DFT results

DFT-PBEsol gives polar orthorhombic Hf0.5Zr0.5O2 (space group 29) with a cation-site Ce fraction of 12.5% ((111) layer under equibiaxial strain of -2%, one Hf14Zr14Ce4O64 special quasi-random cell, domain-wall-free switching through Pbcm with oxygen displaced across the cation layers) (remark: not checked against measurements) a switching barrier of 138.7 meV per formula unit, an energy of the reversed state relative to the start, with the dopants left in place of 8.2 meV per formula unit and a spontaneous polarization (half the charge switched along c) of 70.2 μC/cm².
DFT-PBEsol predicts that wurtzite Al0.75Sc0.25N with Ca on 4.17% of the cation sites and Si on 4.17% of the cation sites (stress-free, one quasi-random Al32Sc12Si2Ca2N48 cell, lowest unconstrained path found for polarization reversal in 48 formula units) (remark: not checked against measurements) has a switching barrier of 71.5 meV per formula unit.